1. AlGa8 (I4/mmm, #139): r2SCAN bare intraband plasma frequency ħω_p 11.80 eV, smallest eigenvalue of the unscreened plasma frequency tensor 11.36 eV, energy of the lowest plasmon mode 13.83 eV, −Re(ε)/Im(ε) at a wavelength of 633 nm 2.6, solar absorptance of an opaque sample 6 %, luminous transmittance T_lum for a 10 nm thin film 9 %
2. Al8Au4SrSi (P4mm, #99): r2SCAN ρλ along the worst axis 48.8 ×10⁻¹⁶ Ω m²
3. IrRb2Br2F4 (I4/mmm, #139): r2SCAN hole effective mass in the ab plane 3.4 m0, hole eff. mass (c direction) 1.8 m0
4. TaYYb2O7 (Cmcm, #63): r2SCAN average volume of ytterbium atoms by Bader partitioning 12.0 Å3, average volume of yttrium atoms by Bader partitioning 12.7 Å3, average volume of tantalum atoms by Bader partitioning 8.9 Å3, average volume of oxygen atoms by Bader partitioning 13.6 Å3